First-principles data

## ordered In0.75Al0.25P in #166, (11-20) facet, film thickness 7.6 Å
r²SCAN results
mean distance to the nearest neighbour: 2.531 Å
distance between the film's outermost nuclei: 6.538 Å
shortest distance between two atoms: 2.301 Å

## Se4 Sn1 V1 in #12, two-dimensional structure, 1-layer
r²SCAN+D3(BJ) results
mean distance to the nearest neighbour: 2.560 Å
height between the outermost atoms: 3.251 Å
lattice constant a: 3.595 Å
lattice constant b: 12.68 Å

## O4 Sc1 W1 in #65, (010) facet, film thickness 13.9 Å
r²SCAN results
mean distance to the nearest neighbour: 1.966 Å
distance between the film's outermost nuclei: 13.12 Å
shortest distance between two atoms: 1.906 Å

## scandium oxybromide in #59, two-dimensional structure, 1-layer
r²SCAN+D3(BJ) results
mean distance to the nearest neighbour: 2.267 Å
height between the outermost atoms: 5.801 Å
lattice constant a: 3.546 Å
lattice constant b: 3.937 Å

## Cd1 Mg1 S1 Se1 in #123, (110) facet, film thickness 8.2 Å
HSE results
mean distance to the nearest neighbour: 2.638 Å
distance between the film's outermost nuclei: 5.884 Å
shortest distance between two atoms: 2.471 Å

## ZrPd2Al5 in I4/mmm, (100) surface, 6.1 Å film
r²SCAN results
mean distance to the nearest neighbour: 2.580 Å
distance between the film's outermost nuclei: 4.186 Å
shortest distance between two atoms: 2.471 Å

## Ga2 S4 Se1 in #87
HSE results
remark: doubtful: two programs disagree under PBEsol
mean distance to the nearest neighbour: 2.327 Å

## Ce2 In1, (11-20) surface slab, around 8 angstroms thick, outermost cerium swapped out for lanthanum
GGA-PBEsol results
mean distance to the nearest neighbour: 3.049 Å
height between the outermost atoms: 5.978 Å
distance from a replaced site to the nearest atom of the rest of the film: 3.186 Å